Crystal & Case & Method & Result \\
\hline
[Ti(C₆H₄NO₂)(OH)₃(H₂O)] in aqueous solution & distorted octahedral, singlet, ligand bound by 1 carboxyl O and 1 ring N; ligand, in any protonation state: picolinate & ωB97M-V/SMD//B3LYP-D4 with no outer waters & Wiberg bond order of the Ti–O(carboxyl) bond 0.45; Ti–N(ring) Wiberg bond index 0.31; lowest Ti–OH WBI 0.90; highest Wiberg bond index (WBI) between Ti and a hydroxide ligand 0.99; Ti–OH₂ bond order (Wiberg) 0.22 \\
[TiO(C₃H₂O₄)(H₂O)₃] in aqueous solution & distorted octahedral, singlet, ligand bound by 2 carboxyl O; ligand, in any protonation state: malonate & ωB97M-V/SMD//B3LYP-D4 with no outer waters & Wiberg bond order of the Ti–O(carboxyl) bond 0.56; Wiberg bond order between Ti and the oxo ligand 1.99; smallest Wiberg bond order among the Ti–OH2 bonds 0.12; maximum Ti–OH₂ Wiberg bond index 0.33 \\